DFT (PBEsol) gives Ba2LaAg3O7 in Pmmm an average DOS within approximately ±0.4 eV of the Fermi level of 0.209 states/eV per atom.
DFT-LDA gives TaVN2 in P-6m2 (P-6m2 order with 33% unlike pairs) an average DOS within approximately ±0.4 eV of the Fermi level of 0.571 states/eV per atom.
DFT (PBEsol) gives monoclinic TaSnPt2Te8 in P2/m, No. 10 an average DOS within approximately ±0.4 eV of the Fermi level of 0.561 states/eV per atom.
DFT (PBE) gives hexagonal W5Ge3 in P63/mcm, No. 193 (+0.5% equibiaxial strain in (10-10)) an average DOS within approximately ±0.4 eV of the Fermi level of 0.686 states/eV per atom.
DFT (PBEsol) predicts that monoclinic Ta4Co7Ag in C2/m, No. 12 has an average DOS within approximately ±0.4 eV of the Fermi level of 1.333 states/eV per atom.
DFT-LDA gives Hf3NbO8 in Pmm2 (-2.25% uniaxial strain along [001]) (remark: doubtful) an average DOS within approximately ±0.4 eV of the Fermi level of 0.306 states/eV per atom.
AM05 gives Ti3Ta3C4Si2 in P3m1 (+1.5% biaxial strain in the (10-10) plane) an average DOS within approximately ±0.4 eV of the Fermi level of 0.376 states/eV per atom.
DFT (PBEsol) predicts that hexagonal HfRe2 in P63/mmc, No. 194 (+0.75% equibiaxial strain in (0001)) has an average DOS within approximately ±0.4 eV of the Fermi level of 0.864 states/eV per atom, an E_strained − E_unstrained of 2.523 meV per atom and an average of the two in-plane principal stresses (tension taken as positive) of 3.185 GPa.
DFT (PBEsol) predicts that trigonal Pd9In2Sn in P-3m1, No. 164 (in the Ag9In2Sn lattice) (remark: doubtful) has an average DOS within approximately ±0.4 eV of the Fermi level of 0.643 states/eV per atom.
r2SCAN meta-GGA gives orthorhombic Ag3CuAl8 in C222, No. 21 (-0.8% equibiaxial strain in (001)) (remark: doubtful) an average DOS within approximately ±0.4 eV of the Fermi level of 0.285 states/eV per atom and an E_strained − E_unstrained of 1.068 meV per atom.
r2SCAN meta-GGA predicts that monoclinic Al6Te7 in P21/m, No. 11 has an average DOS within approximately ±0.4 eV of the Fermi level of 0.164 states/eV per atom.
DFT (PBEsol) gives trigonal SnCdZnO3 in P3m1, No. 156 an average DOS within approximately ±0.4 eV of the Fermi level of 0.065 states/eV per atom.
r2SCAN meta-GGA predicts that orthorhombic ordered Hf0.5Zr0.5MoSi in Pmc21, No. 26 (-1.6% equibiaxial strain in (001)) has an average DOS within approximately ±0.4 eV of the Fermi level of 0.413 states/eV per atom, an E_strained − E_unstrained of 9.498 meV per atom and an average of the two in-plane principal stresses (tension taken as positive) of -5.707 GPa.
LDA (VWN) gives Mg5Hg in P2/m (on the lattice of Mg5Zn) an average DOS within approximately ±0.4 eV of the Fermi level of 0.336 states/eV per atom.
BLYP gives Sc3HfIr8 in R3m an average DOS within approximately ±0.4 eV of the Fermi level of 0.766 states/eV per atom.
DFT-LDA predicts that monoclinic CSi3 in Pm, No. 6 has an average DOS within approximately ±0.4 eV of the Fermi level of 0.192 states/eV per atom.